Calculated properties

Task: estimate the r²SCAN result for wurtzite GaN with Zn on 16.7% of the cation sites and Ta on 8.33% of the cation sites (stress-free, one quasi-random Ga36Zn8Ta4N48 cell, single domain) (remark: the same calculation in r2SCAN+rVV10 missed its lab check).
Answer: piezoelectric tensor component d33 3.3 pm/V, piezoelectric tensor component d31 -1.5 pm/V, piezoelectric tensor component d15 -2.6 pm/V and effective piezoelectric coefficient d33,f of a clamped film along c 2.44 pm/V

Q: What does HSE give for wurtzite GaN alloyed with Sc at 41.7% of cation sites, where Sc-containing and Sc-free basal cation planes alternate (stress-free, Ga28Sc20N48 cell, single domain) (remark: the same calculation in r2SCAN+rVV10 missed its lab check)?
A: The piezoelectric tensor component d33 is 9.7 pm/V, the piezoelectric tensor component d31 is -3.8 pm/V, the piezoelectric tensor component d15 is -4.3 pm/V and the effective piezoelectric coefficient d33,f of a clamped film along c is 5.88 pm/V.

Task: estimate the GGA-PBEsol result for wurtzite-type Al0.83Sc0.17N with lanthanum substituted on 8.33% of the cation sites (stress-free, one quasi-random Al36Sc8La4N48 cell, single domain) (remark: the same calculation in r2SCAN+rVV10 missed its lab check).
Answer: piezoelectric tensor component d33 15.4 pm/V, piezoelectric tensor component d31 -6.0 pm/V, piezoelectric tensor component d15 -5.6 pm/V and effective piezoelectric coefficient d33,f of a clamped film along c 9.48 pm/V

Task: estimate the GGA-PBEsol result for wurtzite Zn0.67Mg0.33O with Sr on 8.33% of the cation sites (stress-free, one quasi-random Zn28Mg16Sr4O48 cell, single domain) (remark: the same calculation in r2SCAN+rVV10 missed its lab check).
Answer: piezoelectric tensor component d33 19.4 pm/V, piezoelectric tensor component d31 -8.5 pm/V, piezoelectric tensor component d15 -13.1 pm/V and effective piezoelectric coefficient d33,f of a clamped film along c 9.49 pm/V